* diamond-cubic Ge, Bi–vacancy pair (Bi_Ge–V_Ge), at the measured lattice, charge -2, spin 1/2, about Cs symmetry, nucleus: Bi with 4 Ge at 2.73 to 3.20 Å, part of the defect, 3.29 Å from the atom with the most spin: r2SCAN on HSE06 geometries (remark: probably depends on the cell's size; sensitive to the k-mesh; the isotropic part lacks core polarization) Fermi contact hyperfine coupling of ²⁰⁹Bi 87.5 MHz, anisotropic ²⁰⁹Bi hyperfine constant b (A∥ = a + 2b) 5.28 MHz